Crystal & Symmetry & Case & Functional & Remark & Result \\
\hline
La2YScO6 & P-6m2 & - & HSE06 & - & hole conductivity effective mass (directional harmonic mean) 1.565 m0; max. Γ phonon freq. (computed cell) 654.6 1/cm; energy relative to the composition-weighted average of LaYO$_3$ and LaScO$_3$ in their P$\bar{6}$m2 forms 15.33 meV per atom \\
Mg$_2$TaIn & P4/mmm, #123 & - & SOGGA11 & - & elastic modulus C$_{13}$ 36.79 GPa; elastic modulus C$_{33}$ 124.4 GPa; elastic modulus C$_{44}$ 46.75 GPa; Poisson's ratio from the Hill-averaged bulk and shear moduli 0.234; longitudinal sound speed in the polycrystalline material 4.368 km/s; polycrystalline transverse sound velocity 2.574 km/s \\
monoclinic HfPbK$_2$Te$_4$ & P2/m, No. 10 & - & TPSSh & - & calculated E$_g$ (direct) 0.979 eV \\
Cu3Au-type MnPt$_3$ & - & ε$_{biax}$ = +1.6% in the (110) plane, all other strains zero & PBEsol & - & lowest q = 0 optical phonon frequency ν$_{opt}$ (minus sign if imaginary) 114.2 1/cm \\
BaAg$_2$AuZn & I4mm, #107 & - & r2SCAN+rVV10 & - & average DOS within approximately ±0.2 eV of the Fermi level 0.393 states/eV per atom \\
Hf$_2$SnSb$_3$ & P$\bar{4}$m2, #115 & - & MACE-MPA-0 (machine-learned potential) & - & average volume per atom 23.5 A^3/atom \\
NiZnSi & Pmmm, #47 & - & PBEsol & - & polycrystalline transverse sound velocity 3.072 km/s; Debye temperature Θ$_D$ from the average sound velocity 427.7 K \\
MgZn3Se2Te2 & P3m1 & -2.4% biaxial strain in the (0001) plane & evGW@r2SCAN & - & calculated band gap E$_g$ 2.25 eV \\
alpha-Sn & Fd-3m & -3% uniaxial strain along [110], other dimensions held & LDA & - & average DOS within approximately ±0.2 eV of the Fermi level 0.080 states/eV per atom \\
HgZnTe2 & I-42d & at 4.5 GPa & HISS & without LO-TO splitting & maximum zone-center phonon frequency (no LO-TO splitting) 213 1/cm \\
Al$_3$B$_2$P$_3$As$_2$ & R3m, #160 & (0001) plane strained biaxially by -1.5% & MACE-MPA-0 (machine-learned potential) & - & lowest q = 0 optical phonon frequency ν$_{opt}$ (minus sign if imaginary) 62.60 1/cm \\
Ti$_3$Rh & Pm$\bar{3}$m, #221 & - & PET-OMat-S (machine-learned potential) & doubtful: the cell is unstable against strain in DFT & elastic modulus C$_{11}$ 129.5 GPa; elastic modulus C$_{12}$ 161.4 GPa; elastic modulus C$_{44}$ -30.02 GPa \\